Simulation summary

NaLiBi2O6 in #146 by PBEsol → energy of formation -1.21 eV per atom
GeZrTi2O8 in #115 by PBEsol → energy of formation -2.74 eV per atom